Within transition-state theory with Eckart tunneling on ωB97M-V//ωB97X-D3(BJ), the gas-phase reaction SiH<sub>2</sub>(CH<sub>3</sub>)(N(CH<sub>3</sub>)<sub>2</sub>) + H<sub>2</sub> → SiH<sub>3</sub>N(CH<sub>3</sub>)<sub>2</sub> + CH<sub>4</sub> (remark: this method missed its lab check on rates) is found to have a log10 of the high-pressure-limit rate constant (cm³ molecule⁻¹ s⁻¹) at 100 °C of -50.0, a log10 of the high-pressure-limit rate constant (cm³ molecule⁻¹ s⁻¹) at 200 °C of -42.3, a log10 of the high-pressure-limit rate constant (cm³ molecule⁻¹ s⁻¹) at 300 °C of -37.1 and a log10 of the high-pressure-limit rate constant (cm³ molecule⁻¹ s⁻¹) at 400 °C of -33.4.